Compound & Space group & System & Functional & Result & measured \\
\hline
α-PbO2-type MnF$_{2}$ & - & - & r2SCAN+U & ρ$_{calc}$ 3.99 g/cm^3; E$_{hull}$ (compound itself excluded from the hull) -210 meV atom⁻¹ & density 3.99 g/cm³ (orthorhombic high-pressure phase (II), X-ray density, X-ray diffraction) \\
La$_{2}$NiO$_{3}$F$_{2}$ & C2/c, #15 & - & r2SCAN+U & volume per atom 13.4 Å³/atom & - \\
beta-Ga$_{2}$Se$_{3}$ & - & - & r2SCAN & r2SCAN electronic dielectric constant 6.94 & Ga2Se3 (phase not stated): electronic permittivity 8.9 \\
SrB2Se4 & Cccm & - & r2SCAN & ΔE$_{f}$ -0.82 eV/atom & - \\
ZrFeCo & Imma, #74 & (211)-oriented surface & r2SCAN & workfunction 3.87 eV & - \\
TiVSi & P$\bar{6}$2m, #189 & - & PBEsol & bulk modulus 173 GPa & - \\
Sn$_{12}$Ge$_{4}$O$_{31}$S & Fmm2, #42 & - & HSE06 & volume per atom 11.6 Å³/atom & - \\
AgCo$_{2}$O$_{4}$ & Fd$\bar{3}$m, #227 & - & r2SCAN & volume per atom 10.3 Å³/atom & - \\
Ni$_{2}$SeS & R3m, #160 & - & r2SCAN & volume per atom 14.9 Å³/atom & - \\
Sr2ScNbO6 & P21/c & (112) surface & r2SCAN & specific surface energy 1.35 J/m^2 & - \\
AgZn$_{2}$InSe$_{4}$ & I$\bar{4}$2m, #121 & - & HSE06 & ΔE$_{f}$ -0.70 eV/atom & - \\
Ho$_{5}$Sc$_{3}$Ir$_{2}$Al$_{2}$ & F$\bar{4}$3m, #216 & - & r2SCAN & modulus of elasticity in shear 32 GPa; modulus of elasticity 86 GPa & - \\